When ScI$_{3}$ (space group R-3, no. 148) ((0001) in-plane biaxial strain of +1.5%) is calculated with DD-RSH-CAM, the calculated smallest direct gap is 4.254 eV.

Experimentally, unstrained CdSe (zincblende, F-43m) has a band gap of 1.67 eV. We ran MN15 on cubic CdSe (space group F-43m, no. 216) (uniaxial [111] strain of +3%, laterally clamped) and found that its calculated smallest direct gap is 2.329 eV.

Experimentally, unstrained ZnTe (F-43m) has a band gap of 2.26 eV (bulk). We ran HSEsol on ZnTe (space group P6$_{4}$22, no. 181) (ε_[1-100] = -1.6%, uniaxial) and found that its calculated smallest direct gap is 1.351 eV.

When Mg$_{2}$SeI$_{2}$ (space group P-3m1, no. 164) is calculated with RS-DDH, the calculated smallest direct gap is 4.237 eV.

We ran r2SCAN+D4 on Ga3AlPAs3 (space group Pmm2) (+1.5% biaxial strain in the (001) plane) and found that its calculated smallest direct gap is 1.436 eV.

We ran evGW@r2SCAN on CsRbSn2F6 (space group Amm2) and found that its calculated smallest direct gap is 5.260 eV.

When MgZrIrIn (space group F-43m, no. 216) (ε_[110] = -3%, uniaxial) is calculated with HSE06 hybrid DFT, the calculated smallest direct gap is 1.821 eV.

We ran HISS+SOC on As$_{4}$S$_{5}$ (space group P2$_{1}$/m, no. 11) and found that its calculated smallest direct gap is 2.873 eV.

We ran HSE06 hybrid DFT on InGa$_{3}$P$_{3}$As (space group P3m1, no. 156) and found that its calculated smallest direct gap is 1.458 eV.

We ran r2SCAN+SOC on AgInSiSe$_{4}$ (space group I-4, no. 82) and found that its calculated smallest direct gap is 1.725 eV.

When HgGa$_{4}$P$_{4}$Se (space group R3m, no. 160) is calculated with optB86b-vdW, the calculated smallest direct gap is 0.672 eV.

We ran HISS on MgSbSe$_{2}$I (space group C2/m, no. 12) (ε_[100] = -1.6%, uniaxial) and found that its calculated smallest direct gap is 2.158 eV.